H in an interstitial position neighboring Si substituting for Hf in orthorhombic hafnia (space group Pca2_1, No. 29) (charge 0, spin 1/2, about C1 symmetry, nucleus: O with 1 Si at 1.64 Å and 2 Hf at 2.19 to 2.21 Å, 1.64 Å from the atom with the most spin) was studied in PBEsol on HSE06 geometries (remark: this charge is never the stable one; the electron may be partly the host's own), where its a_iso(¹⁷O) equals -54.0 MHz, its ¹⁷O anisotropic HFCC A_aniso (A∥ = A_iso + 2A_aniso) equals -12.2 MHz and its integrated spin magnetization in the atom's Voronoi volume equals 0.075 electrons.

An O atom (bonded to 1 In and 2 Ga; 3.40 Å from the defect) at an O vacancy (charge +2; the missing O was bonded to 1 In and 2 Ga; nearest metals In at 2.4 Å, Ga at 2.5 Å, Ga at 2.6 Å, Ga at 2.8 Å and Ga at 3.2 Å) in amorphous In-Ga oxide (In:Ga = 1:2) was studied in HSE06 on r2SCAN geometries (remark: such values missed their lab check; a learned potential made the glass; includes a lasting rearrangement of the glass), where its ¹⁷O quadrupolar coupling constant C_Q equals 2.33 MHz.

Within harmonic transition-state theory on optB88-vdW//rev-vdW-DF2, the MoCl4* + H* → MoCl3* + HCl* reaction on the tetragonal polymorph of MoSi2, (110) surface, Mo/Si-terminated (remark: the same calculation in rev-vdW-DF2 missed its lab check on barriers; the path's real top is probably higher; only an estimate, as no saddle converged) is found to have a log10 of the forward rate constant in site⁻¹ s⁻¹ at 200 °C and unit coverages of -5.0, a log10 of the forward rate constant in site⁻¹ s⁻¹ at 300 °C and unit coverages of -1.5, a log10 of the forward rate constant in site⁻¹ s⁻¹ at 400 °C and unit coverages of 0.9 and a base-10 logarithm of the per-site reverse rate constant in s⁻¹ at 300 °C and unit coverages of 11.3.

Within LDA, wurtzite AlN alloyed with Zn and Zr at 16.7% and 16.7% of the cation sites, respectively ((0001) film, -1% biaxial strain, Al32Zn8Zr8N48 SQS cell, homogeneous polarization switching via the h-BN-like structure) (remark: the same calculation in r2SCAN+rVV10 missed its lab check; real films switch at far lower fields) is found to have an intrinsic coercive field from max. dE/dP along the path, forward switching of 29.9 MV/cm and an Ec,int from the path's maximum slope, backward direction of 29.9 MV/cm.

Within ωB97M-V/SMD//B3LYP-D4, the aqueous oxidation of the Si-Si bond of SiH(SiH3)2-SiH3 (a cluster model of silicon) by HO2⁻ (no further explicit waters, etchant at 1 mol/L, multistep oxidation) (remark: this method missed its lab check; with so few waters the barrier may be far off) is found to have a ΔG‡(25 °C, largest rise from reactants or any earlier minimum) of 27.7 kJ mol⁻¹ and a log10 of the per-bond transition state theory rate in s⁻¹ at 25 °C in 1 M etchant of 7.9.

Within LAK on r2SCAN geometries, an O atom (bonded to 3 Ga; 3.70 Å from the defect) at an O vacancy holding two H (charge +2; as one H on metal and a hydroxyl; the missing O was bonded to 2 Ga and 1 Zn; nearest metals Ga at 1.9 Å, Ga at 2.2 Å, Zn at 2.6 Å, Ga at 3.0 Å and Ga at 3.6 Å) in amorphous oxide with a metal composition of In:Ga:Zn = 1:4:1 (remark: such values missed their lab check; a learned potential made the glass) is found to have a ¹⁷O quadrupolar coupling constant C_Q of 5.02 MHz.

the second transition state in the aqueous cleavage of the Si-O bond of Si(OH)3-OSi(NH2)3 (a cluster model of silicon oxynitride) by HF (3 further explicit waters, etchant at 1 mol/L, associative path; at this point: Si-O breaks) was studied in ωB97M-V/SMD//B3LYP-D4, where its Wiberg bond order between the central Si and the leaving O equals 0.19, its IAO charge on the central Si atom equals 1.94 e and its IAO partial charge of the leaving oxygen atom equals -1.05 e.

An O atom (in C3H9O4Si; bonded to 2 O) of the adsorbed product of the step O-SiMe2(OMe)* + O3 → O-SiMe(OMe)(OOOMe)* (earlier: SiMe2(OMe)2 binds at O-H and loses OMe as MeOH) on α-cristobalite SiO2(101) with 4.9 single silanols per nm² (coverage 0.61 per nm²) was studied in r2SCAN+rVV10 (remark: the product may have lower forms), where its shortest O-O bond distance equals 1.43 Å, its O-O bond length (max) equals 1.45 Å and its height h above the top non-H atom of the adsorbate-free slab equals 2.4 Å.

Within HSE06, Co in an interstitial position in orthorhombic MgZnO2 (space group Pmc2_1, No. 26) (chemically ordered alloy) is found to have a closest cobalt–oxygen distance, charge state +2 of 2.05 Å and a closest cobalt–oxygen distance, charge state +1 of 1.87 Å.

the aqueous equilibrium [Ba(H2O)9]²⁺ + F⁻ ⇌ [BaF(H2O)7]⁺ + 2 H2O was studied in r2SCAN-D4/SMD//B3LYP-D4 with no outer waters (remark: the same calculation in ωB97M-V/SMD missed its lab check; the method's mean absolute error on like measurements is 10.1 log units), where its log10 of the association constant at 25 °C equals 9.1.

Within r2SCAN+rVV10, XeF2 adsorbed on bare GaAs(110) (coverage 0.74 per nm², reacted: split into Xe (unbound), F (on Ga) and F (on As), 2 Xe-F bonds opened) is found to have a total Bader charge on the initial adsorbate atoms of -1.40 e and a vacuum-level change caused by the adsorbate of 0.19 eV.

Hf diffusion along the (11-21)[1-100] symmetric tilt grain boundary in hcp Ru was studied in RPBE (remark: the same calculation in r2SCAN missed its lab check), where its ΔE_seg (reference: most stable solute site in bulk Ru, negative = segregation favored) equals -0.46 eV.

SiHBr2 adsorbed on the W (110) facet was studied in r2SCAN+rVV10//rev-vdW-DF2 (remark: the same calculation in rev-vdW-DF2 missed its lab check; some starts fell apart, so it may be short-lived), where its E_form (ref. HBr(g), SiH4(g), H2(g)) equals -4.32 eV.

Within PBEsol + Kubo-Greenwood, randomly placed Sn atoms on Si sites in NiSi (space group Pnma) (6.2 per 100 lattice sites, or 12% of the Si sites, atoms at rest, averaged over directions) (remark: the extrapolation to zero broadening is over 20% unsure) is found to have a ρ_res of 14.5 μΩ cm and a ρ_res/c (c = defect concentration) of 2.3 μΩ cm per % of sites.

An O atom (bonded to 4 In; to 3 In without the defect; 2.75 Å from the defect) at an O vacancy holding two H (charge 0; as two H on metals; the missing O was bonded to 4 In; nearest metals In at 2.0 Å, In at 2.2 Å, In at 2.3 Å, In at 2.4 Å and In at 3.3 Å) in In2O3 in the amorphous state was studied in HSE06 on r2SCAN geometries (remark: such values missed their lab check; a learned potential made the glass), where its ¹⁷O quadrupolar coupling constant C_Q equals 3.55 MHz.

Within LDA + Kubo-Greenwood on PBEsol geometries, randomly distributed Ru_Al substitutional defects in cubic scandium trialuminide (space group Pm-3m, No. 221) (12.0 defects per 100 lattice sites, i.e. 16% of the Al sublattice, static lattice, directionally averaged) is found to have a ρ_res of 130 μΩ cm and a ρ_res/c (c = defect concentration) of 11 μΩ cm per % of sites.